DFT results

Task: estimate the r²SCAN result for Sc<sub>5</sub>Co<sub>2</sub>PtIn<sub>2</sub> (P4/mbm).
Answer: bulk modulus 92 GPa

Q: What does r²SCAN give for HfZrV2As2 (I4mm)?
A: The unscreened plasma energy of free electrons is 3.47 eV, the least unscreened plasma energy over polarisations is 3.07 eV, the lowest plasmon is 19.66 eV, the sunlight absorbed by an opaque piece is 44 %, the daylight through a 10 nm film is 19 % and the width of hyperbolic range is 0.00 eV.

Task: estimate the r²SCAN result for La<sub>2</sub>Ni<sub>3</sub>As<sub>4</sub> (P-4m2).
Answer: plasma frequency 3.54 eV, rms Fermi velocity 4.57 ×10⁵ m/s, resistivity times mean free path 19.1 ×10⁻¹⁶ Ω m², lowest plasma frequency 3.14 eV, highest plasma frequency 3.72 eV and resistivity times mean free path along best axis 17.3 ×10⁻¹⁶ Ω m²

Q: What does r2SCAN+rVV10 shifted to the HSE06 gap give for K<sub>2</sub>CaUSe<sub>4</sub> (P2/m)?
A: The refractive index at 589 nm (at 39° from c) is 2.11, the refractive index at 589 nm (at 21° from a) is 2.26 and the refractive index at 589 nm (along b) is 2.32.

Task: estimate the r2SCAN+U result for RbMn(PO4)2 (P-1).
Answer: electrons per atom (filled shells, Rb 4p) 6.0, band centre from the valence band top (filled shells, Rb 4p) -7.78 eV, electrons per atom (filled shells, Mn 3d) 4.7, band centre from the valence band top (filled shells, Mn 3d) -4.35 eV, electrons per atom (filled shells, P 3p) 1.0 and band centre from the valence band top (filled shells, P 3p) -4.93 eV

Task: estimate the HSE06 result for Cu3Se2F2 (P21/c).
Answer: computed least direct gap 0.81 eV

Task: estimate the r²SCAN result for TmAu<sub>3</sub>Al<sub>7</sub> (R-3c).
Answer: absorption of a small sphere in water (400 to 700 nm) 9.6 μm²/μm³ and absorption of a small sphere in water (700 to 1350 nm) 3.4 μm²/μm³

Task: estimate the r²SCAN result for Ta<sub>3</sub>InC (Cmcm).
Answer: computed band gap 0.00 eV

Q: What does r²SCAN give for NaTlZrF<sub>6</sub> (P-31c)?
A: The field gradient Vzz (Zr) is 2.37 ×10²¹ V/m², the field gradient's asymmetry (Zr) is 0.00, the quadrupole coupling size (Zr) is 10.1 MHz, the highest NQR line (Zr) is 3.03 MHz, the field gradient Vzz (F) is 2.32 ×10²¹ V/m² and the field gradient's asymmetry (F) is 0.24.

Q: What does r2SCAN+rVV10 give for La<sub>2</sub>Sc<sub>2</sub>Bi<sub>2</sub>P (I4/mmm)?
A: The mean Bader basin volume (La) is 27.7 Å³, the mean Bader basin volume (Sc) is 12.3 Å³, the mean Bader basin volume (Bi) is 46.7 Å³ and the mean Bader basin volume (P) is 25.9 Å³.

Q: What does HSE06 give for KBaPdF<sub>6</sub> (Cm)?
A: The computed band gap is 2.90 eV.

Q: What does HSE06 give for CsPrGeI<sub>6</sub> (P312) (remark: 4f levels left out)?
A: The computed band gap is 3.47 eV.

Task: estimate the r²SCAN result for Ti<sub>3</sub>GaO (Cmcm).
Answer: electrons per atom (filled shells, Ti 3d) 2.8, band centre from the Fermi level (filled shells, Ti 3d) -1.84 eV, electrons per atom (filled shells, Ga 4s) 1.2, band centre from the Fermi level (filled shells, Ga 4s) -7.09 eV, electrons per atom (filled shells, Ga 4p) 2.6 and band centre from the Fermi level (filled shells, Ga 4p) -2.65 eV

Q: What does r²SCAN give for CaAgP (P21/m)?
A: The elastic constant (C44) is 50.2 GPa, the elastic constant (C55) is 43.2 GPa, the elastic constant (C66) is 45.3 GPa, the elastic constant (C15) is 1.6 GPa, the elastic constant (C25) is -1.4 GPa and the elastic constant (C35) is 0.0 GPa.

Task: estimate the r2SCAN+rVV10 result for ordered Mg<sub>0.2</sub>Hg<sub>0.8</sub>Te (I-4m2).
Answer: bulk over shear modulus 3.19, longitudinal sound speed 2.91 km/s, transverse sound speed 1.37 km/s, mean sound speed 1.54 km/s, Debye temperature 141 K and minimum lattice thermal conductivity 0.30 W/(m K)

Q: What does HSE06 give for InPu<sub>2</sub>Br<sub>6</sub> (P-31m)?
A: The computed least direct gap is 0.63 eV.

Task: estimate the r2SCAN+rVV10 result for CsKMgCl<sub>4</sub> (P2<sub>1</sub>/m).
Answer: electron density of states mass 0.42 m_e, effective density of conduction states at 300 K 6.8e+18 per cm³, distance to the next conduction band 1.46 eV, hole mass 2.3 m_e, hole density of states mass 6.0 m_e and effective density of valence states at 300 K 3.7e+20 per cm³

Task: estimate the r2SCAN+rVV10 result for HgGaCl<sub>4</sub> (P-1).
Answer: volume 26.5 Å³ per atom

Q: What does r²SCAN give for MgIn<sub>2</sub> (Immm)?
A: The width of hyperbolic range is 0.00 eV and the mean interband ε2 from 800 to 2500 nm is 50.

Task: estimate the r²SCAN result for LaCeO<sub>2</sub>Te (I4mm).
Answer: magnetic moment 0.20 μB per atom

Q: What does r²SCAN give for VRhPt (Cmcm)?
A: The formation energy is -0.53 eV per atom.

Q: What does r²SCAN give for Ce<sub>2</sub>Zn<sub>5</sub>Sn (Cmcm)?
A: The formation energy is -0.48 eV per atom.

Task: estimate the r²SCAN result for ordered SrZn<sub>2</sub>Sn<sub>0.5</sub>Si<sub>1.5</sub> (P-4m2).
Answer: unscreened plasma energy of free electrons 4.42 eV, least unscreened plasma energy over polarisations 1.21 eV, lowest plasmon 13.39 eV, sunlight absorbed by an opaque piece 44 %, daylight through a 10 nm film 20 % and width of hyperbolic range 0.65 eV

Q: What does r²SCAN give for Ca<sub>4</sub>ScHf<sub>3</sub>As<sub>8</sub> (R-3m)?
A: The nearest neighbours (Hf–As) is 2.73 Å, the nearest neighbours (Sc–As) is 2.75 Å and the nearest neighbours (Ca–As) is 2.94 Å.